Computed values

Ba2GeO4 in I4/mmm, (001) face, 19.4 Å thick film | r²SCAN | surface energy 0.38 J/m2
TiGaAl in I41/amd, (001) face, 6.0 Å thick film | GGA-PBEsol | surface energy 1.79 J/m2
ordered YPt2In0.5Al0.5 in P-3m1, (10-10) face, 3.8 Å thick film | HSE (remark: doubtful: it includes the strain energy of another functional's geometry) | surface energy 1.83 J/m2
Cr4Fe in C2/m, (100) face, 11.5 Å thick film | GGA-PBEsol | surface energy 4.02 J/m2
Rh2Ga2Ge in P-3m1, (10-10) surface, 7.2 Å film | GGA-PBEsol | surface energy 1.60 J/m2
ZrTa2Al4 in I4/mmm, (101) face, 8.4 Å thick film | HSE (remark: doubtful: it includes the strain energy of another functional's geometry) | surface energy 2.11 J/m2
TiIrAu in C2/m, (100) face, 17.4 Å thick film | GGA-PBEsol | surface energy 2.18 J/m2
Sc2HfZn6 in P6/mmm, (10-10) face, 6.4 Å thick film | GGA-PBEsol | surface energy 1.68 J/m2
CsNaZnS2 in C2/c, (100) surface, 10.0 Å film | HSE | surface energy 0.48 J/m2
CoCu2Al4 in Cm, (010) face, 6.9 Å thick film | HSE (remark: doubtful: it includes the strain energy of another functional's geometry) | surface energy 1.60 J/m2
Y3RuAl3Sn2 in P-62m, (10-10) face, 6.2 Å thick film | r²SCAN | surface energy 1.17 J/m2
Co4Ni3 in Immm, (100) face, 3.6 Å thick film | vdW-DF2 (remark: doubtful: it includes the strain energy of another functional's geometry) | surface energy 1.78 J/m2
BaWN3 in C2/m, (110) face, 14.9 Å thick film | r²SCAN | surface energy 0.66 J/m2
Pd5Ni in R32, (10-10) surface, 8.1 Å film | r²SCAN | surface energy 1.70 J/m2
ordered Mg0.25Cd0.75Te in Cm, (010) face, 6.9 Å thick film | r²SCAN | surface energy 0.28 J/m2
MnSbSe2Br in Pnma, (001) face, 12.7 Å thick film | r²SCAN (remark: not the ground state) | surface energy 0.22 J/m2
InScO3 in R3m, (11-20) face, 3.4 Å thick film | GGA-PBEsol | surface energy 1.06 J/m2
AgSn in I4/m, (110) face, 22.5 Å thick film | r²SCAN | surface energy 0.41 J/m2
V4Mo in R-3m, (0001) face, 4.3 Å thick film | PET-MAD-S 1.6 (machine-learned potential) | surface energy 3.21 J/m2
La3Bi2Te in Immm, (100) face, 9.2 Å thick film | HSE (remark: doubtful: it includes the strain energy of another functional's geometry) | surface energy 0.88 J/m2
Au3Ag3Ga in P63/m, (0001) surface, 11.8 Å film | HSE (remark: doubtful: it includes the strain energy of another functional's geometry) | surface energy 0.76 J/m2
FeCoNi3 in Cmcm, (001) surface, 6.9 Å film | BEEF-vdW (remark: doubtful: it includes the strain energy of another functional's geometry) | surface energy 2.32 J/m2
ordered In0.5Al0.5S in C2, (100) face, 10.0 Å thick film | r²SCAN | surface energy 0.11 J/m2
RuCo2Ni2Al5 in P4mm, (110) face, 6.2 Å thick film | HSE (remark: doubtful: it includes the strain energy of another functional's geometry) | surface energy 2.00 J/m2
MgZrPd2 in Fm-3m, (110) face, 6.9 Å thick film | EAM (force field) | surface energy 1.35 J/m2
In3Te in Pnma, (001) surface, 9.7 Å film | PET-OMat-S (machine-learned potential) | surface energy 0.19 J/m2
Pt7Au2 in P-31m, (0001) face, 20.6 Å thick film | EAM (force field) | surface energy 1.64 J/m2
K5AuCl4 in C2/m, (010) face, 8.9 Å thick film | GGA-PBEsol | surface energy 0.25 J/m2
Cd2HgSSe2 in Cmc21, (010) face, 7.4 Å thick film | SevenNet-l3i5 (machine-learned potential) | surface energy 0.20 J/m2
AuSn4 in I41/a, (110) face, 6.6 Å thick film | BEEF-vdW (remark: doubtful: it includes the strain energy of another functional's geometry) | surface energy 0.36 J/m2
BeCu2Br4 in I-42m, (100) face, 5.6 Å thick film | r2SCAN+SOC (remark: doubtful: it includes the strain energy of another functional's geometry) | surface energy 0.14 J/m2
Pd2AgSb in Fm-3m, (110) face, 6.8 Å thick film | HSE (remark: doubtful: it includes the strain energy of another functional's geometry) | surface energy 0.85 J/m2